RhSmP [I4₁md, no. 109] by r²SCAN → formation energy per atom -1.27 eV per atom
Ca₃SiO [Imma, no. 74] by GGA-PBEsol → formation energy per atom -1.55 eV per atom
stannite CdCu₂GeTe₄ by HSE → computed energy gap 0.68 eV
C₁₈Cl₁₂ [C2/c, no. 15] by DFT-LDA → cell volume per atom 16.9 Å^3/atom
CuIrSc₂ [Fm-3m, no. 225] by r²SCAN+SOC → density of states within about 0.2 eV of the Fermi energy 0.516 states/eV per atom, Fermi velocity averaged over the Fermi surface 4.721 10⁵ m/s
TiTaCo4Ni2 [Pmm2] by r²SCAN (remark: doubtful) → magnetization M 0.34 μ_B/atom
ditungsten nitride [P4₂/mnm, no. 136], on the lattice of Ti2N by HSE → computed energy gap 0.00 eV
SnGa₂PtO₆ [R3, no. 146] by MACE-MPA-0 (machine-learned potential) → minimum optical phonon frequency ω_min at the Γ point (imaginary modes negative) -88.84 cm-1
6R-TaS2 [R3m] by r²SCAN+D3(BJ) → lattice constant a 3.342 Å, length of lattice vector c 35.72 Å, mass density 7.070 g cm⁻³, mean nearest-neighbor separation 2.464 Å, d_min(Ta–first shell) 2.459 Å, longest Ta–neighbour distance in the first coordination sphere 2.472 Å; vs observed: a = 3.34 Å (6R); TaS2 (phase not stated): density 6.86 g/cm³
Re₇Nb₂ [P-3m1, no. 164], on the lattice of V2Re7 by rSCAN → density of states within about 0.2 eV of the Fermi energy 0.759 states/eV per atom
FePSe [P2₁/c, no. 14], +0.75% uniaxial strain along [001] by GGA-PBEsol → computed energy gap 0.25 eV
CBrN [I4mm, no. 107], at 2 GPa by rev-vdW-DF2 → optical transition energy (median) 7.717 eV